When MgCa2BaO [P4/mmm] is calculated with MACE-MPA-0 (machine-learned potential), the C44 is 22.56 GPa, the isotropic Poisson ratio (VRH) is 0.286, the v_L (polycrystal) is 4.234 km s⁻¹, the transverse sound velocity v_t of the polycrystalline aggregate is 2.317 km s⁻¹ and the Debye temperature from elastic constants is 251.9 K. We ran PET-MAD-S 1.6 (machine-learned potential) on Zn3HfAg2 [P4/mmm] (remark: doubtful: it relaxed to a cell whose proportions differ from the given one's by over 8%) and found that its C44 is 66.10 GPa, its isotropic Poisson ratio (VRH) is 0.351, its v_L (polycrystal) is 3.744 km s⁻¹, its transverse sound velocity v_t of the polycrystalline aggregate is 1.792 km s⁻¹ and its Debye temperature from elastic constants is 237.1 K. We ran PET-OMAD-S (machine-learned potential) on Pb4SbSe2Br [I4/mmm] and found that its C44 is 5.71 GPa, its highest zone-center phonon frequency of the computed cell is 139.3 1/cm, its isotropic Poisson ratio (VRH) is 0.337, its v_L (polycrystal) is 2.752 km s⁻¹, its transverse sound velocity v_t of the polycrystalline aggregate is 1.365 km s⁻¹ and its Debye temperature from elastic constants is 146.4 K. When Rh4Pt3Ir [R-3m] is calculated with MACE-MPA-0 (machine-learned potential), the C44 is 109.3 GPa, the highest zone-center phonon frequency of the computed cell is 213.2 1/cm, the excess enthalpy over a mechanical mixture of R-3m IrRh and R-3m PtRh is 19.16 meV atom⁻¹, the isotropic Poisson ratio (VRH) is 0.313, the v_L (polycrystal) is 5.118 km s⁻¹ and the transverse sound velocity v_t of the polycrystalline aggregate is 2.671 km s⁻¹. We ran GFN1-xTB (tight binding) on MoPt8 [I4/mmm] and found that its C44 is 21.24 GPa, its isotropic Poisson ratio (VRH) is 0.454, its v_L (polycrystal) is 3.331 km s⁻¹, its transverse sound velocity v_t of the polycrystalline aggregate is 0.966 km s⁻¹ and its Debye temperature from elastic constants is 126.0 K. We ran MACE-MPA-0 (machine-learned potential) on LiNaSO4 [I-4] and found that its C44 is 14.49 GPa, its isotropic Poisson ratio (VRH) is 0.337, its v_L (polycrystal) is 5.117 km s⁻¹, its transverse sound velocity v_t of the polycrystalline aggregate is 2.537 km s⁻¹ and its Debye temperature from elastic constants is 350.4 K. We ran PET-OMAD-S (machine-learned potential) on Al2SrC2 [P-3m1] and found that its C44 is 96.93 GPa, its isotropic Poisson ratio (VRH) is 0.172, its v_L (polycrystal) is 7.845 km s⁻¹, its transverse sound velocity v_t of the polycrystalline aggregate is 4.938 km s⁻¹ and its Debye temperature from elastic constants is 672.3 K. We ran PBEsol on ordered HgSe0.2Te0.8 [R3m] and found that its C44 is 12.07 GPa, its isotropic Poisson ratio (VRH) is 0.356, its v_L (polycrystal) is 2.789 km s⁻¹, its transverse sound velocity v_t of the polycrystalline aggregate is 1.320 km s⁻¹ and its Debye temperature from elastic constants is 137.4 K. When Zn2GaBiO6 [R3] is calculated with SevenNet-0 (machine-learned potential), the C44 is 41.11 GPa, the isotropic Poisson ratio (VRH) is 0.354, the v_L (polycrystal) is 5.457 km s⁻¹, the transverse sound velocity v_t of the polycrystalline aggregate is 2.591 km s⁻¹ and the Debye temperature from elastic constants is 383.2 K. When Ta2WMo [P4/mmm] is calculated with EAM (force field), the C44 is 108.7 GPa, the isotropic Poisson ratio (VRH) is 0.318, the v_L (polycrystal) is 4.727 km s⁻¹, the transverse sound velocity v_t of the polycrystalline aggregate is 2.440 km s⁻¹ and the Debye temperature from elastic constants is 317.9 K. When PdHfAg [P4/nmm] is calculated with SevenNet-l3i5 (machine-learned potential), the C44 is 48.64 GPa and the isotropic Poisson ratio (VRH) is 0.375. When YScN2 [P4mm] is calculated with PBEsol, the C44 is 138.1 GPa, the isotropic Poisson ratio (VRH) is 0.199, the v_L (polycrystal) is 8.383 km s⁻¹, the transverse sound velocity v_t of the polycrystalline aggregate is 5.142 km s⁻¹ and the Debye temperature from elastic constants is 721.6 K.